First-principles data

Crystal & Symmetry & Functional & Calculated direct band gap [eV] \\
\hline
RbAlSbH & P3m1, No. 156 & HLE17 & 1.990 \\